Simulation summary

compound, case, functional, remark, initial-state contribution to the In 1s binding energy shift from the average over In atoms in the defect-free film [eV], initial-state chemical shift of the In 1s XPS binding energy from the same atom's defect-free value [eV]
InGaZnO4 (amorphous), "In atom (bonded to 5 O; 3.20 Å from the defect) at interstitial H (charge -1; as H on metal; nearest metals In at 1.7 Å, Ga at 2.4 Å, In at 2.6 Å, In at 3.1 Å and In at 3.2 Å)", r2SCAN, "not checked against measurements; a learned potential made the glass; usually not the lowest form at this charge; without the cell's charged background, about 0.2 eV higher per unit of positive charge; with the core hole its sign may differ", -0.01, -0.04